Calculated properties

V2CrSi6 [C222], +1% biaxial strain in the (100) plane / WC / electronic density of states near the Fermi level (within about 0.2 eV): 0.592 states/eV per atom
Cu2GaVS4 [I-4] / DFT (PBEsol) (remark: doubtful: the gap is so narrow that the bands may be inverted) / directionally averaged hole effective mass (harmonic mean): 1.116 mₑ
MoCrSb4 [Cm], -1.2% biaxial strain in the (001) plane / HISS / electronic density of states near the Fermi level (within about 0.4 eV): 0.270 states/eV per atom / maximum atom-resolved spin moment: 3.635 Bohr magnetons
wurtzite MgSe [P63mc], -0.75% uniaxial strain along [1-100] / GW (G0W0 from PBE) / theoretical band gap: 4.17 eV [experiment: unstrained MgSe (zinc blende, F-43m): band gap 4.05 eV (300 K)]
CsRbLa2O4 [P-6m2], -1% uniaxial strain along [1-100] / SevenNet-l3i5 (machine-learned potential) / V/N: 20.8 A^3/atom
Os2Fe4GaSn [Amm2], -2.4% biaxial strain in the (010) plane / MACE-MPA-0 (machine-learned potential) / V/N: 13.4 A^3/atom
Sc2SiO [R-3m] / SCAN+rVV10 / electronic density of states near the Fermi level (within about 0.2 eV): 0.461 states/eV per atom / mean carrier speed at the Fermi energy: 4.512 10⁵ m/s
VAu [Pm-3m] / r2SCAN meta-GGA / D_calc: 12.57 g cm⁻³ / average nearest-neighbor distance ⟨dNN⟩: 2.771 Å / a: 3.199 Å / shortest Au nearest-neighbor distance: 2.771 Å
Si3Sb4 [P-43m] / r2SCAN meta-GGA / compression modulus: 47 GPa
MgLaPtIn3 [Pmma], -4.5% biaxial strain in the (001) plane / r2SCAN meta-GGA / a: 7.986 Å / lattice parameter b: 4.202 Å / c-axis lattice parameter: 7.891 Å / D_calc: 8.816 g cm⁻³ / average nearest-neighbor distance ⟨dNN⟩: 2.780 Å / min. Mg–1NN distance: 2.578 Å
Co2Pd6Ni [Fmmm], -1.5% biaxial strain in the (001) plane / PBEsol+DMFT / largest persistent d-electron local moment in the paramagnet: 1.892 Bohr magnetons / largest instantaneous d-shell moment m_inst: 2.007 Bohr magnetons
ScNiC2 [P4/nmm] / r2SCAN meta-GGA / E_form: -0.44 eV atom⁻¹
MgAgPt3Si [R3m] / r2SCAN+D3(BJ) / V/N: 15.8 A^3/atom
Na2InBO4 [I-4] / PBEsol+D3 / E_form: -2.09 eV atom⁻¹
Ba2HfTaO6 [P4/mmm], +2% biaxial strain in the (110) plane / r2SCAN meta-GGA / electronic density of states near the Fermi level (within about 0.2 eV): 0.250 states/eV per atom / ⟨σ∥⟩ (tension positive): 6.940 GPa
C26H17F2NO4 [P-1], at 4 GPa / rVV10 (remark: without LO-TO splitting) / top zone-centre optical mode: 3227 1/cm
AgSeO3 [C2/m] / PBEsol+D3(BJ) / theoretical band gap: 0.00 eV
Li2Ge2Se3 [C2/m] / DFT (PBEsol) / strong-absorption edge at α = 10 × 10⁴ cm⁻¹: 1.463 eV / reflectivity at 589 nm: 48.61 % / RI at 589 nm: 4.431 / k (589 nm): 2.234 / RI at 193 nm: 1.338 / k (193 nm): 1.770
Ti4MoCo3 [P4/mmm] / RPA@r2SCAN / E_form: -0.24 eV atom⁻¹
PuIr3B2 [P6/mmm], +2.4% biaxial strain in the (0001) plane / r2SCAN+SOC / electronic density of states near the Fermi level (within about 0.2 eV): 0.537 states/eV per atom / maximum atom-resolved spin moment: 5.178 Bohr magnetons / magnitude of the largest atomic orbital magnetic moment: 1.524 Bohr magnetons
Al5BNP3As2 [Pm] / r2SCAN meta-GGA / D_calc: 3.147 g cm⁻³ / average nearest-neighbor distance ⟨dNN⟩: 2.125 Å / a: 6.447 Å / lattice parameter b: 3.674 Å / c-axis lattice parameter: 8.965 Å / lattice parameter β (conventional cell): 90.14 deg
InGa2TeSe2, sheet, +3% uniaxial strain in its plane, at right angles to a shortest lattice vector, other dimensions held / DFT (PBEsol) (remark: doubtful) / electron affinity: 4.18 eV
Mg4Sb2N [I4/mmm] / DFT (PBEsol) / V/N: 19.2 A^3/atom
MgZn3Se3Te [R3m] / MACE-MPA-0 (machine-learned potential) / V/N: 26.1 A^3/atom